Calculated properties

Crystal	Space group	System	Method	Remark	Electron effective mass [mₑ]	experiment
C18H4Cl4As4S4	P-1	-	rVV10	-	2.41	-
Li$_{2}$CdSi	F-43m	-	mTASK	-	0.44	-
Br2PSbSr4	#11	-	DFT-r2SCAN	doubtful	0.43	-
LiLa$_{2}$CuO$_{2}$S$_{2}$	P-4m2	-	PBEsol+U	doubtful	0.62	-
Cu2HgSiSeS2Te	Cm	+1% uniaxial strain along [001]	DFT-r2SCAN	doubtful	0.22	-
CuCd$_{2}$GaS$_{4}$	I-42m	uniaxially strained by -0.5% along [001]	DFT-r2SCAN	-	0.15	-
zircon-type GdVO$_{4}$	-	(100) plane strained biaxially by -0.75%	DFT-PBEsol	-	1.02	-
C12H12N2Te2	P-1	at 6 GPa	HISS	-	0.66	-
MgCd3Te4	I-42m	+1.5% biaxial strain in the (110) plane, other dimensions held	DFT-PBEsol	-	0.09	-
PS$_{2}$	C2/m	-	HSE06+D3	-	0.48	-
NaSrHgBi	F-43m	-3% biaxial strain in the (001) plane	DFT-PBEsol	doubtful: the gap is so narrow that the bands may be inverted	0.22	-
Ne	Fm-3m	at a pressure of 4.5 GPa	optB86b-vdW	-	0.72	Ne (solid, Fm-3m) at ambient pressure: electron mass 0.5 m_e (from Wannier series of methyl iodide impurity, impurity absorption spectra)
MgZnHg4S6	Cm	-	DFT-r2SCAN	-	0.09	-
Hf$_{2}$SnSSe$_{5}$	P3m1	under biaxial strain of +2% in the (0001) plane, other dimensions fixed	r2SCAN+D3(BJ)	-	0.48	-
Li$_{2}$Ga$_{2}$SiS$_{6}$	Cc	-	r2SCAN+D3(BJ)-ATM	-	0.46	-
C$_{2}$ZnN$_{2}$Se$_{2}$	P2$_{1}$/c	-	DFT-r2SCAN	-	1.13	-
Cs$_{2}$GeCl$_{5}$Br	I4mm	uniaxially strained by +1.5% along [001]	DFT-r2SCAN	-	0.63	-
Be2BO3H	R-3c	+3% biaxial strain in the (0001) plane	DFT-r2SCAN	-	1.46	-
Al$_{4}$CO$_{4}$	Cmc2$_{1}$	+1.5% strain along the [001] axis, no transverse cell relaxation	DFT-PBEsol	-	0.37	-
Ta4Fe2NiPtSn4	I-4	-	AM05	-	0.78	-
Ba$_{2}$InGaO$_{5}$	Cm	(001) plane strained biaxially by +0.5%	SG4	-	0.32	-
Tl$_{2}$MgBr$_{2}$Cl$_{2}$	I4/mmm	-	DFT-HSE06	-	0.47	-
zinc-blende GaN	F-43m	+1.6% uniaxial strain along [110]	DFT-r2SCAN	-	0.17	unstrained GaN (zincblende, F-43m): electron mass 0.15 m_e (band edge)
Ca2Nb2O7	C2/m	-2% biaxial strain in the (001) plane	DFT-r2SCAN	-	2.99	-
CSe$_{2}$	Pa-3	-	HISS	-	1.54	-
C$_{6}$F$_{6}$	P2$_{1}$/c	-	rVV10	-	0.67	-
Sr$_{3}$CaCd$_{4}$O$_{8}$	Pm	cell parameters taken from Sr$_{3}$CaZn$_{4}$O$_{8}$	DFT-r2SCAN	-	0.32	-
CsAu	Pm-3m	-	DFT-PBEsol	-	0.22	-
C$_{10}$H$_{24}$Cu$_{2}$N$_{4}$O$_{8}$	P-1	at a pressure of 2 GPa	DFT (LDA)	not the ground state; doubtful	2.30	-
Mg$_{2}$PbZnTe$_{4}$	Cm	-	MGGAC	-	0.37	-
C$_{2}$Br$_{3}$N	Cmc2$_{1}$	at a pressure of 3 GPa	r2SCAN+D3(BJ)	-	0.96	-
C5H5NO3S	P21/c	at 4 GPa	rVV10	-	1.76	-